Within HSE06, interstitial-type O defect near the boundary of non-crystalline Al2O3 on non-crystalline SiO2 (0.9 Å into the amorphous Al2O3 from interface 2, bonded to 4 Al at charge +2, bonded to 4 Al at charge -2) (remark: one site in one model; a metastable level; the defect moves or rebonds away from this site; a charge may be bound only by the small cell; this method missed its lab check) is found to have a 0/-1 CTL referenced to the VBM of amorphous Al2O3 of 1.70 eV, a trap depth below the conduction band of amorphous Al2O3, 0/-1 transition of 3.74 eV, a 0/-1 CTL referenced to the VBM of amorphous SiO2 of 2.19 eV, a trap depth below the conduction band of amorphous SiO2, 0/-1 transition of 5.28 eV, a -1/-2 CTL referenced to the VBM of amorphous Al2O3 of 1.15 eV and a trap depth below the conduction band of amorphous Al2O3, -1/-2 transition of 4.29 eV.